First-principles data

crystal & system & method & remark & E_seg relative to the most stable site in bulk Ru, averaged per solute atom (negative if bound) [eV] \\
\hline
H-doped asymmetric (10 -6 -4 1)/(8 -6 -2 -9) grain boundary (70°) in hcp Ru & lowest-energy configuration from the search, coverage 7.94 nm⁻² & DFT (PBEsol) & not checked against measurements; the solute changed the boundary's structure; a lower structure may exist & -0.34 \\